Calculated properties

We ran HSE06 hybrid DFT on Ag2MgGeO4 [I-4, #82] and found that its maximum directional lattice thermal conductivity κ_lat at T = 300 K (BTE with HSE06 force constants) is 1.07 W m⁻¹ K⁻¹.
When Cs2LiLa(BO3)2 [Pbcm, #57] is calculated with HSE06 hybrid DFT, the maximum directional lattice thermal conductivity κ_lat at T = 300 K (BTE with HSE06 force constants) is 1.02 W m⁻¹ K⁻¹.
When MgZr(BO3)2 [R-3, #148] is calculated with HSE06 hybrid DFT, the maximum directional lattice thermal conductivity κ_lat at T = 300 K (BTE with HSE06 force constants) is 9.57 W m⁻¹ K⁻¹.
We ran HSE06 hybrid DFT on HgBeS2 [I-42d] and found that its maximum directional lattice thermal conductivity κ_lat at T = 300 K (BTE with HSE06 force constants) is 2.89 W m⁻¹ K⁻¹.
When LaCrTeO6 [P-31c, #163] (temperature: 300) is calculated with HSE06 hybrid DFT (remark: without scattering by spins), the maximum directional lattice thermal conductivity κ_lat at T = 300 K (BTE with HSE06 force constants) is 9.22 W m⁻¹ K⁻¹, the directionally averaged lattice thermal conductivity κL of the isotopically pure crystal at 300 K from the HSE06 phonon BTE is 8.40 W m⁻¹ K⁻¹, the lattice contribution to the a-axis thermal conductivity at 300 K (HSE06 + BTE) is 9.22 W m⁻¹ K⁻¹, the HSE06-BTE κl ∥ b at 300 K is 9.22 W m⁻¹ K⁻¹ and the κL along c at 300 K (HSE06, phonon BTE) is 6.55 W m⁻¹ K⁻¹.
We ran HSE06 hybrid DFT on Mg2CdZnSe4 (magnesium cadmium zinc selenide) [I-42m, #121] (temperature: 300) and found that its maximum directional lattice thermal conductivity κ_lat at T = 300 K (BTE with HSE06 force constants) is 8.47 W m⁻¹ K⁻¹, its directionally averaged lattice thermal conductivity κL of the isotopically pure crystal at 300 K from the HSE06 phonon BTE is 8.23 W m⁻¹ K⁻¹, its fraction of the scattering of heat-carrying phonons arising from four-phonon (4ph) processes in an HSE06 Boltzmann transport calculation at 300 K is 15.6 %, its thermal-conductivity-weighted median phonon mean free path at 300 K from HSE06 BTE calculations is 115.6 nm, its lattice contribution to the a-axis thermal conductivity at 300 K (HSE06 + BTE) is 8.47 W m⁻¹ K⁻¹ and its HSE06-BTE κl ∥ b at 300 K is 8.47 W m⁻¹ K⁻¹.
We ran HSE06 hybrid DFT on ZrTiInN [P63mc] (temperature: 300) (remark: without scattering by electrons; metallic, and in good metals electrons carry most of the heat; the lattice part leaves out scattering by electrons, so may be too high) and found that its maximum directional lattice thermal conductivity κ_lat at T = 300 K (BTE with HSE06 force constants) is 22.53 W m⁻¹ K⁻¹, its directionally averaged lattice thermal conductivity κL of the isotopically pure crystal at 300 K from the HSE06 phonon BTE is 18.42 W m⁻¹ K⁻¹, its lattice contribution to the a-axis thermal conductivity at 300 K (HSE06 + BTE) is 22.53 W m⁻¹ K⁻¹, its HSE06-BTE κl ∥ b at 300 K is 22.53 W m⁻¹ K⁻¹ and its κL along c at 300 K (HSE06, phonon BTE) is 6.58 W m⁻¹ K⁻¹.
When NbO(AsO4) [P4/n, #85] (temperature: 300) is calculated with HSE06 hybrid DFT, the maximum directional lattice thermal conductivity κ_lat at T = 300 K (BTE with HSE06 force constants) is 9.80 W m⁻¹ K⁻¹, the directionally averaged lattice thermal conductivity κL of the isotopically pure crystal at 300 K from the HSE06 phonon BTE is 8.03 W m⁻¹ K⁻¹, the fraction of the scattering of heat-carrying phonons arising from four-phonon (4ph) processes in an HSE06 Boltzmann transport calculation at 300 K is 8.0 %, the thermal-conductivity-weighted median phonon mean free path at 300 K from HSE06 BTE calculations is 29.9 nm, the lattice contribution to the a-axis thermal conductivity at 300 K (HSE06 + BTE) is 9.80 W m⁻¹ K⁻¹ and the HSE06-BTE κl ∥ b at 300 K is 9.80 W m⁻¹ K⁻¹.
When Mg3V2O8 [Cmce] (temperature: 300) is calculated with HSE06 hybrid DFT, the maximum directional lattice thermal conductivity κ_lat at T = 300 K (BTE with HSE06 force constants) is 8.71 W m⁻¹ K⁻¹, the directionally averaged lattice thermal conductivity κL of the isotopically pure crystal at 300 K from the HSE06 phonon BTE is 7.78 W m⁻¹ K⁻¹, the fraction of the scattering of heat-carrying phonons arising from four-phonon (4ph) processes in an HSE06 Boltzmann transport calculation at 300 K is 3.9 %, the thermal-conductivity-weighted median phonon mean free path at 300 K from HSE06 BTE calculations is 40.5 nm, the lattice contribution to the a-axis thermal conductivity at 300 K (HSE06 + BTE) is 7.21 W m⁻¹ K⁻¹ and the HSE06-BTE κl ∥ b at 300 K is 7.33 W m⁻¹ K⁻¹.
We ran HSE06 hybrid DFT on Cu2InGaTe4 [I-4] and found that its maximum directional lattice thermal conductivity κ_lat at T = 300 K (BTE with HSE06 force constants) is 7.07 W m⁻¹ K⁻¹.
When SnGe2O6 [C2/c, #15] (temperature: 300) is calculated with HSE06 hybrid DFT, the maximum directional lattice thermal conductivity κ_lat at T = 300 K (BTE with HSE06 force constants) is 5.02 W m⁻¹ K⁻¹, the directionally averaged lattice thermal conductivity κL of the isotopically pure crystal at 300 K from the HSE06 phonon BTE is 3.71 W m⁻¹ K⁻¹, the fraction of the scattering of heat-carrying phonons arising from four-phonon (4ph) processes in an HSE06 Boltzmann transport calculation at 300 K is 34.9 %, the thermal-conductivity-weighted median phonon mean free path at 300 K from HSE06 BTE calculations is 17.9 nm, the lattice contribution to the a-axis thermal conductivity at 300 K (HSE06 + BTE) is 2.92 W m⁻¹ K⁻¹ and the HSE06-BTE κl ∥ b at 300 K is 3.39 W m⁻¹ K⁻¹.
When Sc2SnO5 (scandium tin oxide) [Cmc21, #36] is calculated with HSE06 hybrid DFT, the maximum directional lattice thermal conductivity κ_lat at T = 300 K (BTE with HSE06 force constants) is 15.59 W m⁻¹ K⁻¹ and the increase in lattice thermal conductivity on isotopic purification at 300 K (HSE06) is 0.83 %.
When Ba2InTaO6 (barium indium tantalum oxide) [Fm-3m, #225] (temperature: 300) is calculated with HSE06 hybrid DFT, the maximum directional lattice thermal conductivity κ_lat at T = 300 K (BTE with HSE06 force constants) is 5.56 W m⁻¹ K⁻¹, the directionally averaged lattice thermal conductivity κL of the isotopically pure crystal at 300 K from the HSE06 phonon BTE is 5.57 W m⁻¹ K⁻¹, the fraction of the scattering of heat-carrying phonons arising from four-phonon (4ph) processes in an HSE06 Boltzmann transport calculation at 300 K is 18.4 %, the thermal-conductivity-weighted median phonon mean free path at 300 K from HSE06 BTE calculations is 8.3 nm, the lattice contribution to the a-axis thermal conductivity at 300 K (HSE06 + BTE) is 5.56 W m⁻¹ K⁻¹ and the HSE06-BTE κl ∥ b at 300 K is 5.56 W m⁻¹ K⁻¹.
We ran HSE06 hybrid DFT on MgNi2F6 (magnesium nickel fluoride) [P42/mnm, #136] (temperature: 300, grain: 20) (remark: without scattering by spins) and found that its maximum directional lattice thermal conductivity κ_lat at T = 300 K (BTE with HSE06 force constants) is 15.62 W m⁻¹ K⁻¹, its directionally averaged lattice thermal conductivity κL of the isotopically pure crystal at 300 K from the HSE06 phonon BTE is 13.03 W m⁻¹ K⁻¹, its lattice contribution to the a-axis thermal conductivity at 300 K (HSE06 + BTE) is 11.48 W m⁻¹ K⁻¹, its HSE06-BTE κl ∥ b at 300 K is 11.48 W m⁻¹ K⁻¹ and its κL along c at 300 K (HSE06, phonon BTE) is 15.62 W m⁻¹ K⁻¹.
When Al4TiO8 [C2/m] (temperature: 300) is calculated with HSE06 hybrid DFT, the maximum directional lattice thermal conductivity κ_lat at T = 300 K (BTE with HSE06 force constants) is 30.69 W m⁻¹ K⁻¹, the directionally averaged lattice thermal conductivity κL of the isotopically pure crystal at 300 K from the HSE06 phonon BTE is 19.13 W m⁻¹ K⁻¹, the fraction of the scattering of heat-carrying phonons arising from four-phonon (4ph) processes in an HSE06 Boltzmann transport calculation at 300 K is 5.4 %, the thermal-conductivity-weighted median phonon mean free path at 300 K from HSE06 BTE calculations is 34.3 nm, the lattice contribution to the a-axis thermal conductivity at 300 K (HSE06 + BTE) is 11.16 W m⁻¹ K⁻¹ and the HSE06-BTE κl ∥ b at 300 K is 30.69 W m⁻¹ K⁻¹.
When BaSb2O6 [P-31m, #162] is calculated with HSE06 hybrid DFT, the maximum directional lattice thermal conductivity κ_lat at T = 300 K (BTE with HSE06 force constants) is 10.87 W m⁻¹ K⁻¹.
When GeAs2 [Pbam, #55] (temperature: 300) is calculated with HSE06+D3, the maximum directional lattice thermal conductivity κ_lat at T = 300 K (BTE with HSE06 force constants) is 23.22 W m⁻¹ K⁻¹, the directionally averaged lattice thermal conductivity κL of the isotopically pure crystal at 300 K from the HSE06 phonon BTE is 9.84 W m⁻¹ K⁻¹, the fraction of the scattering of heat-carrying phonons arising from four-phonon (4ph) processes in an HSE06 Boltzmann transport calculation at 300 K is 7.0 %, the thermal-conductivity-weighted median phonon mean free path at 300 K from HSE06 BTE calculations is 45.0 nm, the lattice contribution to the a-axis thermal conductivity at 300 K (HSE06 + BTE) is 3.28 W m⁻¹ K⁻¹ and the HSE06-BTE κl ∥ b at 300 K is 1.68 W m⁻¹ K⁻¹.
When Li2CdGeTe4 [I-42m, #121] is calculated with HSE06 hybrid DFT, the maximum directional lattice thermal conductivity κ_lat at T = 300 K (BTE with HSE06 force constants) is 4.32 W m⁻¹ K⁻¹ and the increase in lattice thermal conductivity on isotopic purification at 300 K (HSE06) is 2.34 %.
When Ag2GaAlTe4 (silver gallium aluminum telluride) [I-4, #82] (temperature: 300) is calculated with HSE06 hybrid DFT, the maximum directional lattice thermal conductivity κ_lat at T = 300 K (BTE with HSE06 force constants) is 2.03 W m⁻¹ K⁻¹, the directionally averaged lattice thermal conductivity κL of the isotopically pure crystal at 300 K from the HSE06 phonon BTE is 2.01 W m⁻¹ K⁻¹, the fraction of the scattering of heat-carrying phonons arising from four-phonon (4ph) processes in an HSE06 Boltzmann transport calculation at 300 K is 21.6 %, the thermal-conductivity-weighted median phonon mean free path at 300 K from HSE06 BTE calculations is 98.5 nm, the lattice contribution to the a-axis thermal conductivity at 300 K (HSE06 + BTE) is 2.03 W m⁻¹ K⁻¹ and the HSE06-BTE κl ∥ b at 300 K is 2.03 W m⁻¹ K⁻¹.
We ran HSE06 hybrid DFT on CuZn2GaTe4 (copper zinc gallium telluride) [I-42m, #121] (temperature: 300) and found that its maximum directional lattice thermal conductivity κ_lat at T = 300 K (BTE with HSE06 force constants) is 10.98 W m⁻¹ K⁻¹, its directionally averaged lattice thermal conductivity κL of the isotopically pure crystal at 300 K from the HSE06 phonon BTE is 10.85 W m⁻¹ K⁻¹, its fraction of the scattering of heat-carrying phonons arising from four-phonon (4ph) processes in an HSE06 Boltzmann transport calculation at 300 K is 15.0 %, its thermal-conductivity-weighted median phonon mean free path at 300 K from HSE06 BTE calculations is 180.2 nm, its lattice contribution to the a-axis thermal conductivity at 300 K (HSE06 + BTE) is 10.44 W m⁻¹ K⁻¹ and its HSE06-BTE κl ∥ b at 300 K is 10.44 W m⁻¹ K⁻¹.
We ran HSE06 hybrid DFT on KScSi2O6 [C2/c, #15] and found that its maximum directional lattice thermal conductivity κ_lat at T = 300 K (BTE with HSE06 force constants) is 9.25 W m⁻¹ K⁻¹.
We ran HSE06 hybrid DFT on Na5VO5 [Pbcm] (temperature: 300) and found that its maximum directional lattice thermal conductivity κ_lat at T = 300 K (BTE with HSE06 force constants) is 1.99 W m⁻¹ K⁻¹, its directionally averaged lattice thermal conductivity κL of the isotopically pure crystal at 300 K from the HSE06 phonon BTE is 1.79 W m⁻¹ K⁻¹, its fraction of the scattering of heat-carrying phonons arising from four-phonon (4ph) processes in an HSE06 Boltzmann transport calculation at 300 K is 14.4 %, its thermal-conductivity-weighted median phonon mean free path at 300 K from HSE06 BTE calculations is 8.7 nm, its lattice contribution to the a-axis thermal conductivity at 300 K (HSE06 + BTE) is 1.91 W m⁻¹ K⁻¹ and its HSE06-BTE κl ∥ b at 300 K is 1.45 W m⁻¹ K⁻¹.
We ran HSE06 hybrid DFT on MgZrN2 (magnesium zirconium nitride) [P3m1, #156] and found that its maximum directional lattice thermal conductivity κ_lat at T = 300 K (BTE with HSE06 force constants) is 24.24 W m⁻¹ K⁻¹.
When Ba5In4Te4S7 [Imm2, #44] (temperature: 300) is calculated with HSE06 hybrid DFT, the maximum directional lattice thermal conductivity κ_lat at T = 300 K (BTE with HSE06 force constants) is 1.88 W m⁻¹ K⁻¹, the directionally averaged lattice thermal conductivity κL of the isotopically pure crystal at 300 K from the HSE06 phonon BTE is 1.09 W m⁻¹ K⁻¹, the fraction of the scattering of heat-carrying phonons arising from four-phonon (4ph) processes in an HSE06 Boltzmann transport calculation at 300 K is 14.6 %, the thermal-conductivity-weighted median phonon mean free path at 300 K from HSE06 BTE calculations is 15.6 nm, the lattice contribution to the a-axis thermal conductivity at 300 K (HSE06 + BTE) is 1.88 W m⁻¹ K⁻¹ and the HSE06-BTE κl ∥ b at 300 K is 0.59 W m⁻¹ K⁻¹.